Computed values

silver zinc indium telluride (AgZn₆InTe₈) [P4̄2m]
functional: HSE06
calculated band gap: 1.66 eV

Sr3CuAu2 [Pnma]
functional: r²SCAN
calculated band gap: 0.00 eV

Ca2Zn3Ga5 [Ibam]
functional: r2SCAN+rVV10
remark: 50% if the elements aren't told apart
relative area of the most exposed facet family in the Wulff construction: 26 %

Cs2Mn2Cl7 [Cmmm]
functional: r2SCAN+U+rVV10
heat of formation: -1.72 eV/atom

YMnIr [Imma], (011) surface
functional: r²SCAN
surface energy: 1.79 J/m²

bismuth copper sulfide (BiCu₃S₃) [P2₁2₁2₁]
functional: r²SCAN
magnetization M: 0.00 Bohr magnetons per atom

Nb₃Mo₃AlSn intermetallic [R3], (32̄1̄2) face
functional: r²SCAN
surface energy: 2.47 J/m²

calcium scandium selenide (CaSc₂Se₄) [Fd3̄m]
functional: r2SCAN+rVV10
magnetization M: 0.00 Bohr magnetons per atom

U₃Co₂Ni₄ intermetallic [Cmcm]
functional: r²SCAN
remark: the magnetic order is undecided
maximum atomic magnetic moment μ_max: 1.45 μ_B
μ_0M_s: 0.00 T
modulus of the electron spin polarization P(EF): 0.00 %
energy by which FM order is favored over the best competing order: -25 meV per magnetic atom

lutetium yttrium chromium oxide (Lu₈Y₇CrO₂₄) [P3̄m1]
functional: r2SCAN0
mass density: 7.20 g/cm3
formation energy with respect to competing phases: 139 meV atom⁻¹

magnesium tin phosphide (MgSnP₂) [I4̄2d], pair: Mg Sn
functional: PET-MAD, in a cluster expansion on structures that the potential relaxed and DFT didn't
order–disorder transition temperature from an MLIP-based cluster expansion: 1430 K
temperature of complete disorder from a cluster expansion fitted to a machine-learned potential: 1480 K
anti-site defect concentration at T = 1000 K (MLIP-trained CE): 0.1 %
chemical ordering energy from a cluster expansion fitted to a machine-learning potential: 78 meV atom⁻¹

Hf10In3Sb3 [P-62m], (0001) surface
functional: r²SCAN
ΔE_H* (r2SCAN): -1.65 eV

thallium scandium fluoride (TlScF₆) [R3̄], (011̄5) face
functional: band alignment in G0W0 (on r2SCAN's bands)
remark: about 0.5 eV more on a face of like energy
IP (G0W0): 12.24 eV
depth of the G0W0 conduction band minimum below the vacuum level at the most stable surface: 4.65 eV

BiTa3O9 [P21/m]
functional: HSE06
calculated band gap: 4.29 eV

scandium vanadium nickel germanide (Sc₄V₂₃NiGe₂₄) [C2]
functional: GGA-PBEsol
compression modulus: 156 GPa

titanium vanadium oxide (Ti₃VO) [Pm3̄m], (1 0 0) face
functional: r²SCAN
surface energy: 1.76 J/m²